Calculations on a neutral phosphorus interstitial in In₇N₂PAs₄ (space group Imm2) (supercell size: 28 atoms, reference: pure elements) with HSE06 hybrid DFT (remark: doubtful: it includes the strain energy of another functional's geometry) yield an E_f of 0.38 eV.